## TlOs(PO4)2 (P-3)
r2SCAN results
Tl-site Vzz: 7.56 ×10²¹ V/m²
Tl-site field-gradient asymmetry parameter: 0.02
P-site Vzz: -5.69 ×10²¹ V/m²
P-site field-gradient asymmetry parameter: 0.01